First-principles data

r2SCAN+SOC predicts that a (111) film of NbW (about 7 Å thick, with V for the outermost Nb) (remark: doubtful) has a work function of 4.0 eV.
HSE gives the (100) surface of CuZn2Al (Pmmn) (6.4 Å film) (remark: doubtful) a work function of 4.5 eV.
GGA-PBEsol gives the (010) surface of Ni2AuAgSn4 (No. 12) (slab thickness = 10.2 Å) a work function of 4.6 eV.
r²SCAN predicts that a (001) film of RhPtPd4 (thickness ≈ 13 Å, indices referred to the ordered cell, Cu substituted for the outermost Pd) (remark: doubtful) has a work function of 4.8 eV.
LDA predicts that the (100) surface of LaPdNiSb2 (No. 129) (slab thickness = 9.1 Å) has a work function of 4.3 eV.
r²SCAN gives the (10-11) surface of Co2Sb3 (No. 167) (slab thickness = 10.5 Å) a work function of 4.6 eV.
GGA-PBEsol predicts that the (001) surface of SrMg4Ag2 (No. 136) (slab thickness = 4.6 Å) (remark: doubtful) has a work function of 3.4 eV.
vdW-DF3-opt2 gives the (001) surface of Nb2W8Mo (C2/m) (20.5 Å film) a work function of 4.2 eV.
r2SCAN+SOC gives the (11-20) surface of Hf2WTiC4 (R3m) (4.7 Å film) a work function of 3.9 eV.
LDA predicts that a (111) film of CoPt3 (about 11 Å thick, with Zn for the outermost Co) has a work function of 5.7 eV.
WC gives the (10-10) surface of AgGa3Al (No. 186) (slab thickness = 5.1 Å) a work function of 4.1 eV.
HISS gives the (100) surface of TaRuRhGa (I-4m2) (10.3 Å film) a work function of 4.7 eV.
r²SCAN predicts that a neutral S vacancy (site 3 of 3) in a sheet of Sn4TeS7 (36-atom cell) (remark: doubtful) has a work function of 5.0 eV.
LDA predicts that the (11-20) surface of YNi2Ga (No. 194) (slab thickness = 10.2 Å) has a work function of 4.2 eV.
rev-vdW-DF2 gives a (11-20) film of Mg3Pd (~12 Å thick, outermost Mg replaced by Au) a work function of 4.9 eV.
r²SCAN predicts that a sheet of Ni5SiSe2 (No. 139) (1 ML) has a work function of 4.7 eV.